the aqueous equilibrium [Zn(H2O)6]²⁺ + CHN4⁻ ⇌ [Zn(CHN4)(H2O)5]⁺ + H2O, ligand, in any protonation state: tetrazolate / ωB97M-V/C-PCM//B3LYP-D4 with no outer waters (remark: the same calculation in ωB97M-V/SMD missed its lab check) / log K for binding at 25 °C: 6.8
formation of [Ru(C6H4NO2)(H2O)4]²⁺ and 2 H2O from [Ru(H2O)6]³⁺ and C6H4NO2⁻ in aqueous solution, ligand, in any protonation state: picolinate / r²SCAN-D4/SMD//B3LYP-D4 with no outer waters (remark: the same calculation in ωB97M-V/SMD missed its lab check; the method's mean absolute error on like measurements is 8.8 log units) / log K for binding at 25 °C: 30.7